DFT results

DFT (r2SCAN) run on CdGa₃₂Al₃N₃₆ in P3m1, neutral V_N defect finished: change in net spin moment caused by a single vacancy = -0.84 μB
DFT (r2SCAN) run on NdThB₂CN₃ in R32 finished: V/N = 12.8 Å³ per atom
DFT (r2SCAN) run on beta-molybdenum monoboride in Cmcm finished: modulus of rigidity = 207 GPa, Young's modulus = 513 GPa; vs experiment: MoB (α, I41/amd): Young's modulus = 345 GPa (298 K)
DFT (PBEsol) run on Ti5TaAlSnO in Pmn21 finished: theoretical Eg = 0.00 eV
DFT (r2SCAN) run on lanthanum oxycyanamide in Cmce finished: mass per unit volume = 5.61 g/cm3, energy relative to competing phases = -65 meV atom⁻¹, cohesive energy Ec = 6.72 eV per atom
r2SCAN, of the electrons alone, at long wavelengths run on raspite (lead tungsten oxide) in P2₁/c finished: refractive index anisotropy (Δn) = 0.051, refraction index = 2.170; vs experiment: refractive index = 2.27 (raspite, at 589 nm); PbWO4 (stolzite, I41/a): size of the birefringence = 0.08 (at 589 nm)
r2SCAN+U run on K₂BaV₂(PO₄)₄ in P1̄, element: Li finished: average binding energy of interstitial Li = 3.25 eV, average Li intercalation voltage = 3.25 V, volume expansion upon Li insertion = 2.4 %, energy above competing phases after full Li insertion = 1 meV atom⁻¹
hybrid DFT (HSE06) run on Sr₆Mn₂TiGe₃O₁₈ in P3m1 finished: theoretical Eg = 2.51 eV
DFT (r2SCAN) run on LaYCu₆Ga₄Rh₄O₂₄ in P23 finished: mass per unit volume = 7.01 g/cm3, energy relative to competing phases = 23 meV atom⁻¹, cohesive energy Ec = 4.84 eV per atom
DFT (r2SCAN) run on Hf4Ta3Pb2C6 in P-3m1 finished: mass per unit volume = 12.99 g/cm3, energy relative to competing phases = 69 meV atom⁻¹, cohesive energy Ec = 7.47 eV per atom, N(EF) = 0.41 per eV per atom
DFT (PBEsol) run on Bi₂Zr₆O₁₅ in P1̄ finished: average surface energy of the equilibrium crystal shape = 0.46 J m⁻², Wulff area fraction of the main facet family = 69 %, degree of flatness of the equilibrium particle shape = 4.24, equilibrium crystal shape (ECS) elongation = 1.12, ECS sphericity = 0.62, E_form (5 nm NP) = -2.932 eV per atom
HSE06, as a correction to r2SCAN+rVV10 run on Sc₄O₄(OH)₂S in R3̄m, (0001) face finished: ionization energy of the lowest-energy surface (HSE06) = 2.83 eV, EA (HSE06) = -0.52 eV